First-principles data

crystal  symmetry  case  functional  remark  result
MoSn3Se8  -  sheet  DFT-PBEsol  not the ground state  work function 5.5 eV
C6H5AsO3  P21/m  at 1 GPa  HSE06+BSE  -  binding energy of the lowest direct exciton 1.110 eV; energy of the lowest bright exciton 2.208 eV
θ-NTa  P6̄m2, No. 187  strained +6.75% in shear between [11̄00] and [112̄0]  hybrid DFT (HSE06)  -  energy relative to the unstrained cell 39.21 meV/atom; shear stress 17.71 GPa
B₂Ga₂N₃P  R3m, No. 160  -  DFT-PBEsol  doubtful  mean electron effective mass 0.40 m_e
HfS₄Se  P2/m, No. 10  -  r²SCAN+D3(BJ)  -  hole mass (harmonic mean over directions) 0.226 m_e; shear modulus (Hill average) 25.17 GPa; Young's modulus (Hill average) 61.72 GPa; Poisson's ratio (Hill average) 0.226
Sr2TiBiSe6  R-3  -  OFR2  -  density of states within about 0.2 eV of the Fermi level 0.653 states/eV per atom
AlInBi4Se8  P2/m  -1% uniaxial strain along [100]  DFT-PBEsol  doubtful: it relaxed to a cell whose proportions differ from the given one's by over 8%  density of states within about 0.4 eV of the Fermi level 0.411 states/eV per atom; energy relative to the unstrained cell 0.419 meV/atom; uniaxial stress, positive in tension -0.527 GPa
C₂H₆Cl₂SO  P2₁, No. 4  at p = 2 GPa  r²SCAN+D3(BJ)  without LO-TO splitting  highest zone-center phonon frequency 3202 cm-1